DFT results

B1 magnesia, substitutional titanium impurity at the magnesium site, charge state +2 | hybrid DFT (HSE06) | on-site force constant of Ti (in any direction) 23.2 eV/Å²
bare W(110) slab, reaction [S]* + HfCp(NMe2)3 → NMe2* + [S]Hf(C5H5)(NMe2)2* (HfCp(NMe2)3 = (cyclopentadienyl)tris(dimethylamido)hafnium) at a full inhibitor layer of benzenethiol (bound by PhSH → C6H5* + S* + ½ H2; 2.0 per nm²), cell footprint 1.48 nm² | r2SCAN+rVV10 (remark: not checked against measurements) | reaction energy (from the separated reactants to the adsorbed products) -0.22 eV | reaction energy (from the separated reactants to the separated products) 3.25 eV
Gd/F co-substituted tetragonal Hf0.5Zr0.5O2 of space group P42/nmc, with Gd on 3.12% of cation sites and F on 1.56% of anion sites, no applied stress, one SQS realization with cell contents Zr16Hf15GdO63F | r2SCAN+rVV10 | effective coordination number of O 3.3 | mean bond length of O 2.149 Å | effective coordination number of F 3.3 | mean bond length of F 2.267 Å
free-standing wurtzite (P6_3mc) GaN(11-20) slab with 10 cation layers, uncovered surfaces | one-shot HSE06 on r2SCAN+rVV10 orbitals and geometries (remark: not checked against measurements; the k-mesh can miss a band edge) | ionisation energy (mean of both faces) 6.65 eV | electron affinity (mean of both faces) 3.60 eV | theoretical band gap (counting any surface states) 3.0 eV
bare monoclinic ZrO2(-111), ordered monolayer of the carboxylic acid C11H5F17O2 (R-COOH → RCOO* + H*, R = 1H,1H,2H,2H-perfluorodecyl, H* on a surface anion), 2.25 molecules per nm², 1 per cell | BEEF-vdW on rev-vdW-DF2 geometries (remark: not checked against measurements) | reaction energy per molecule (from the uncoated surface and the gas, negative if favourable) -2.69 eV
Zr–O bond cleavage in Zr(OH)2F-OZr(OH)3 (a cluster model of ZrO2) by F⁻ in aqueous solution, 3 additional explicit waters, etchant concentration 1 mol/L, via initial coordination of the entering group to the metal | r2SCAN-D4/SMD//B3LYP-D4 (remark: this method missed its lab check; the change with temperature is unreliable; the metal has fewer neighbors than in many solids, so may react far more easily than its film; the metal may hold too few waters; ωB97M-V's barriers on metals are below measured ones; forms with a further bridge, which can be much lower, were left out) | log10 of the Eyring rate per bond in s⁻¹ (80 °C, 1 mol/L of etchant) 4.9
gallium(III) arsenide (GaAs) (F-43m), struck As lattice atom, E_recoil = 24.8 eV, single run, T = 0 K, N = 144 atoms, CN = 4 (Ga), PKA direction [-0.08 -1 -0.75], 33° off the PKA→Ga bond vector, impact parameter b = 0.6 Å to As 4.0 Å ahead | HSE06 on r2SCAN geometries (remark: not checked against measurements) | energy stored in the relaxed damage 8.34 eV
reaction Ir(EtCp)(cod)* + H* → Ir(cod)* + EtCpH* on Si-terminated IrSi(011) (axes b < a < c), EtCpH: 1-ethylcyclopentadiene, cod: 1,5-cyclooctadiene | harmonic transition-state theory on rev-vdW-DF2 (remark: this method missed its lab check on barriers; the path may rise further; the barrier may be far too high, as the path may not begin at the reactant's lowest pose; only an estimate, as no saddle converged) | log10 of the forward rate constant in s⁻¹ (200 °C, per site at unit coverages) -7.9 | log10 of the forward rate constant in s⁻¹ (300 °C, per site at unit coverages) -4.4 | log10 of the forward rate constant in s⁻¹ (400 °C, per site at unit coverages) -2.0 | log10 of the backward rate constant in s⁻¹ (300 °C, per site at unit coverages) -24.2
monoclinic gallium(III) oxide, substitutional arsenic impurity at the oxygen site, O site surrounded by 4 Ga atoms averaging 2.01 Å away, m_tot(q = +3) = 0 μB, m_tot(q = +2) = 1 μB, q = +2 not in its ground-state configuration | DD-r2SCAN (remark: it has rearranged away from the named sites; one charge is never the lowest (negative U); the host also self-traps holes; such values missed their lab check) | emission width at 0 K (hole capture at charge +2) 0.63 eV
Cu(111) (clean surface), O atom (in CH3O; bonded to C, and to 3 Cu of the surface) of reacted Ge(OMe)4 (split into C3H9GeO3 (on Cu) and CH3O (on Cu)), surface coverage 1.14 nm⁻² | r2SCAN on r2SCAN+rVV10 geometries (remark: other products may be lower) | Bader charge of O (ground state) -1.16 e | Bader charge of O (with the core hole, counting its charge) -0.74 e | adsorbate's gain of Bader electrons with the core hole (which overstates the charge transfer) 0.53
aqueous conversion of [MoO2(C3H2O4)(OH)(H2O)]⁻ (distorted octahedral, singlet, ligand bound by 2 carboxyl O) to [MoO3(C3H3O4)]⁻ (tetrahedral, singlet, ligand bound by 1 carboxyl O, protonated at carboxyl O), balanced by liquid water; ligand, in any protonation state: malonate | PBE0-D3(BJ)/SMD//B3LYP-D4 with no outer waters (remark: not checked against measurements) | standard Gibbs energy change at 25 °C -4.5 kJ/mol
elementary step BH3* → BH2* + H* on Cl-covered Mo(110) with 8.9 preadsorbed Cl atoms per nm², 1.12 nm² of surface per periodic cell | r2SCAN+rVV10//rev-vdW-DF2 (remark: the same calculation in rev-vdW-DF2 missed its lab check on clean surfaces' barriers) | energy of the transition state less that on the clean surface, both relative to the gas 1.72 eV
amorphous HfO2 surface with an F coverage of 6.7 nm⁻², ligand transfer F* + AlCl(CH3)2 → CH3* + AlFCl(CH3), which hands CH3 to a top Hf atom (originally bonded to 5 F and 1 O), simulation cell with a 1.19 nm² cross-section parallel to the surface | rev-vdW-DF2//r2SCAN+rVV10 (remark: r2SCAN+rVV10 missed its lab check on barriers; one patch of a glass that a learned potential made; the barrier may be largely the molecule's release from another site; the surface is metastable, as it has a lower form) | activation barrier (from the adsorbed state) 0.96 eV | transition-state energy (relative to the separated reactants) -0.67 eV | reverse barrier (from the adsorbed products) 0.36 eV | overall barrier (largest rise from any state to a later one, desorption included) 1.97 eV
amorphous In2O3, O atom (bonded to 3 In; 2.65 Å from the defect) at interstitial H (charge +1; as a hydroxyl; nearest metals In at 2.6 Å, In at 2.6 Å, In at 2.7 Å, In at 3.1 Å and In at 3.3 Å) | DFT (r2SCAN) (remark: not checked against measurements; a learned potential made the glass; without the cell's charged background, about 0.2 eV higher per unit of positive charge; with the core hole its sign may differ) | initial-state O 1s binding-energy shift (relative to its element's mean in the defect-free film) 0.00 eV | initial-state O 1s binding-energy shift (relative to the same atom without the defect) 0.12 eV
MoOCl4 on Si-terminated Mo5Si3(110) | detailed balance with unit sticking on r2SCAN+rVV10//rev-vdW-DF2 (remark: the same calculation in rev-vdW-DF2 missed its lab check on binding energies) | log10 of the desorption rate constant in s⁻¹ (200 °C) -21.4 | log10 of the desorption rate constant in s⁻¹ (300 °C) -14.5 | log10 of the desorption rate constant in s⁻¹ (400 °C) -9.7
the aqueous cleavage of the Si-Si bond of SiH3-SiH3 (a cluster model of silicon) by acid hydrolysis with H3O⁺, 3 further explicit waters, etchant at 1 mol/L, direct path with no adduct | ωB97M-V/SMD//B3LYP-D4 (remark: this method missed its lab check; probably too high, as the hydronium must stay beside the bond) | electronic energy of the reactant complex relative to the separated reactants -16.1 kJ/mol | electronic energy of the transition state relative to the separated reactants (Si-O forms, Si-Si breaks and 2 H transfers) 122.6 kJ/mol | electronic energy of the product complex relative to the separated reactants -79.4 kJ/mol
a shorted capacitor of wurtzite Al0.67Sc0.33N (0001) between Al(111) electrodes, 8 cation planes thick, ordered alloy with zigzag chains of the rarer cation, fcc Al strained to fit the film, abrupt single-domain model, with 2/3 N added for each outermost cation at its top interface, at the bottom electrode | r2SCAN+rVV10 (remark: this method missed its lab check; an electrode reconstructed; includes any change in the interface's bonding) | change in the electron barrier on polarization switching (pointing away from the electrode minus toward it) -0.12 eV | change in the electron barrier on polarization switching (pointing away from the electrode minus toward it, scaled to a thick film) -0.11 eV | effective screening length -0.005 Å
reaction [In(H2O)6]³⁺ + C2H4N4 ⇌ [In(C2H4N4)(H2O)5]³⁺ + H2O in aqueous solution, ligand, in any protonation state: 3-amino-1,2,4-triazole | ωB97M-V/SMD//B3LYP-D4 with 12 explicit outer waters (remark: this method missed its lab check; the method's mean absolute error on like measurements is 1.8 log units) | log10 of the binding constant at 25 °C 3.9 | standard Gibbs energy of reaction at 25 °C -22.2 kJ/mol
diamond cubic silicon (Fd-3m), Cu_{i} migration, path: the lowest for long-range travel, charge +1 | DFT (PBEsol) (remark: the same calculation in r2SCAN missed its lab check) | lowest principal value of the saddle's elastic dipole less the ground state's orientation average (positive if it expands the crystal) 2.0 eV | middle principal value of the saddle's elastic dipole less the ground state's orientation average (positive if it expands the crystal) 2.3 eV | highest principal value of the saddle's elastic dipole less the ground state's orientation average (positive if it expands the crystal) 2.3 eV
gas-phase ion-pair formation e⁻ + YCl2(NEtMe) → YCl2⁻ + NEtMe⁺ (rearranged) + e⁻ | B2GP-PLYP-D3(BJ)//ωB97X-D3(BJ) (remark: not checked against measurements) | thermochemical threshold energy at 0 K 7.44 eV
amorphous SiOₓ with x = 1.75 (modelled as Si40O70), one H2O molecule, at one cell's lowest site, centred 2.84 Å from the nearest atom of the undisturbed glass, closest contact H to O 2.13 Å, at rest | r2SCAN+rVV10 (remark: the glass is a bond-switching model) | harmonic wavenumber of the guest with the glass held still (7th highest mode) 180 cm-1 | harmonic wavenumber of the guest with the glass held still (8th highest mode) 140 cm-1 | harmonic wavenumber of the guest with the glass held still (9th highest mode) 110 cm-1
O at an interstitial site in amorphous In-Zn oxide (In:Zn = 5:1 at. ratio), site that forms a peroxide in charge state 0, with one O bonded to In at 2.26 and 2.33 Å and the other to Zn at 2.06 Å and In at 2.29 and 2.36 Å | DD-PBE0 (remark: a learned potential made the glass; not checked against measurements, and a related check on crystals missed; a single hole may be bound too weakly; one site in one model) | effective correlation energy U -0.70 eV
a single P adatom on Co(0001) | RPBE | distance to the nearest Co atom (at its lowest site) 2.19 Å | height above the clean surface's outermost atom (at its lowest site) 1.62 Å | Bader charge (at its lowest site) -0.29 e | magnitude of its Hirshfeld spin moment (at its lowest site) 0.09 μB | energy in the hcp hollow less that in the fcc hollow -0.063 eV
bilayer of α-In2Se3 (fourfold side down) in AbBcA CbBaC stacking, stacking listed bottom to top, anions in uppercase | DFT-LDA (remark: not checked against measurements; rough, as the gap is nearly or fully closed; a layer's own planes slip at some shifts, so it may keep its form only by symmetry) | valence band maximum relative to the vacuum above -6.483 eV | conduction band minimum relative to the vacuum above -6.562 eV
gaseous WFCl5, name: pentachlorofluorotungsten | ωB97M-V//ωB97X-D3(BJ) | W 5d share of the extra electron's orbital in the relaxed anion 61 % | Cl 3p share of the extra electron's orbital in the relaxed anion 35 % | root-mean-square radius of the extra electron's orbital in the relaxed anion 1.8 Å
β-Si3N4(0001) surface terminated with 6.0 NH2 and 6.0 NH per nm², band of the scissor of NH2 bonded to Si (7 modes per cell) at the reacting site before the step N-H* + MoCl5 → N-MoCl4* + HCl, cell covering 1.5 square nanometres | DFT (PBEsol) (remark: not checked against measurements) | infrared intensity (per cell, field normal to the surface) 200 km/mol
amorphous InGaZnO4 cooled from the melt at 3 K/ps, O atom (neighbours Ga at 1.82 Å (which has 4 O), In at 2.02 Å (4 O), Zn at 2.02 Å (5 O); 2.89 Å from the defect) at interstitial H (charge -1; as H on metal; nearest metals Zn at 1.6 Å, In at 1.8 Å, In at 3.4 Å, In at 3.4 Å and Zn at 3.4 Å) | DFT (r2SCAN) (remark: not checked against measurements; a learned potential made the glass; usually not the lowest form at this charge; includes a lasting rearrangement of the glass; without the cell's charged background, about 0.2 eV higher per unit of positive charge; with the core hole its sign may differ) | initial-state O 1s binding-energy shift (relative to its element's mean in the defect-free film) -0.61 eV | initial-state O 1s binding-energy shift (relative to the same atom without the defect) -0.63 eV
α-quartz silicon dioxide (P3_221), hydrogen interstitial complexed with a substitutional hafnium impurity at the silicon site, total magnetic moment 0 μB for q = +1 and 1 μB for q = 0 | HISS + one-dimensional multiphonon theory with HSE06 coupling (remark: one charge is never the lowest (negative U); from an extrapolated curve; near or past the s-wave limit, so it only shows fast capture; depends on where the coupling is taken; such values missed their lab check badly, and real capture can be far faster) | direct multiphonon capture cross-section at 300 K (electron capture at charge +1) 1.5e-13 cm²
perovskite SrTiO3, (110) film at -3% biaxial strain, space group Imm2, pseudocubic axes a ≤ b, single domain at 0 K and fixed strain | DFT (PBEsol) (remark: the same calculation in r2SCAN+rVV10 missed its lab check; functionals disagree on whether it's polar; seems to include a switch that may be irreversible; the cell is polar, so this may be a frozen ferroelectric's response; r2SCAN+rVV10 missed a lab check of how strain shifts anatase's soft mode; omits the quantum motion that keeps real SrTiO3 non-polar) | polarization induced by 1 MV/cm (normal to the film, in the softer sense) 37.72 μC/cm² | energy density stored at 1 MV/cm (normal to the film, in the softer sense) 4.38 J/cm³
gaseous SiCpCl2, name: dichloro(cyclopentadienyl)silicon | binary-encounter-Bethe (BEB) theory on Hartree-Fock orbitals with an ωB97M-V threshold (remark: not checked against measurements) | electron-impact ionization rate coefficient (Maxwellian electrons, kT = 2 eV) 6.5e-16 m³/s | electron-impact ionization rate coefficient (Maxwellian electrons, kT = 3 eV) 4.5e-15 m³/s | electron-impact ionization rate coefficient (Maxwellian electrons, kT = 5 eV) 2.7e-14 m³/s | electron-impact ionization rate coefficient (Maxwellian electrons, kT = 10 eV) 1.4e-13 m³/s
pseudomorphic Zr overlayer on clean TiC(100) | RPBE (remark: the same calculation in r2SCAN+rVV10 missed its lab check on wetting) | energy per atom to add monolayer 1 from the unstrained bulk metal (negative if it wets) 0.00 eV | energy per atom to add monolayer 2 from the unstrained bulk metal -0.04 eV | energy per atom to add monolayer 3 from the unstrained bulk metal 0.09 eV | change in surface energy from the first monolayer, against the bulk metal -0.01 J/m² | binding energy per atom of the first monolayer against free atoms (positive if bound) 5.66 eV
amorphous oxide with a metal composition of In:Ga:Zn = 2:2:1, Zn atom (bonded to 4 O; 2.39 Å from the defect) at interstitial H (charge -1; as a hydroxyl; nearest metals Zn at 2.4 Å, Zn at 2.5 Å, In at 2.8 Å, In at 2.9 Å and In at 2.9 Å) | DFT (r2SCAN) (remark: not checked against measurements; a learned potential made the glass; metals trap two of the electrons, and in HSE06 such forms are almost never as stable as charge +1; includes a lasting rearrangement of the glass; without the cell's charged background, about 0.2 eV higher per unit of positive charge; with the core hole its sign may differ) | initial-state Zn 1s binding-energy shift (relative to its element's mean in the defect-free film) -0.03 eV | initial-state Zn 1s binding-energy shift (relative to the same atom without the defect) 0.07 eV